DFT results

crystal  symmetry  theory  result
Sr2Cu4InGe3  P-4m2  r²SCAN  mean Bader charge on strontium atoms 1.37 e; mean Bader charge on copper atoms -0.29 e; mean Bader charge on indium atoms 0.09 e; mean Bader charge on germanium atoms -0.56 e
Ba4Pd  I4/mmm  r2SCAN+rVV10  mean Bader charge on barium atoms 0.49 e; mean Bader charge on palladium atoms -1.82 e
Ce4SnSe3  I4/mmm  r2SCAN+rVV10  mean Bader charge on cerium atoms 1.52 e; mean Bader charge on tin atoms -1.73 e; mean Bader charge on selenium atoms -1.45 e
U4RuPt  P1  r²SCAN  mean Bader charge on uranium atoms 0.64 e; mean Bader charge on ruthenium atoms -1.04 e; mean Bader charge on platinum atoms -1.52 e
YMg  Cmmm  r²SCAN  mean Bader charge on magnesium atoms -0.58 e
NiPtCuSn  F-43m  r²SCAN  mean Bader charge on nickel atoms -0.04 e; mean Bader charge on platinum atoms -0.99 e; mean Bader charge on copper atoms 0.23 e; mean Bader charge on tin atoms 0.81 e
Mg6PdPt5  Cmmm  r²SCAN  mean Bader charge on magnesium atoms 1.62 e; mean Bader charge on palladium atoms -1.19 e; mean Bader charge on platinum atoms -1.70 e
SrRuPdGe2  I-4m2  r²SCAN  mean Bader charge on strontium atoms 1.40 e; mean Bader charge on ruthenium atoms -0.45 e; mean Bader charge on palladium atoms -0.59 e; mean Bader charge on germanium atoms -0.19 e
Ir3GaAl2  P4/mmm  r²SCAN  mean Bader charge on iridium atoms -1.83 e; mean Bader charge on gallium atoms 0.90 e; mean Bader charge on aluminum atoms 2.29 e
LaZnGeF  P4/nmm  r²SCAN  mean Bader charge on lanthanum atoms 1.84 e; mean Bader charge on zinc atoms 0.13 e; mean Bader charge on germanium atoms -1.13 e; mean Bader charge on fluorine atoms -0.85 e
C10H14O5  P-1  r2SCAN+rVV10  mean Bader charge on carbon atoms 0.49 e; mean Bader charge on hydrogen atoms 0.07 e; mean Bader charge on oxygen atoms -1.18 e
YPd4  Imma  r²SCAN  mean Bader charge on yttrium atoms 1.77 e; mean Bader charge on palladium atoms -0.44 e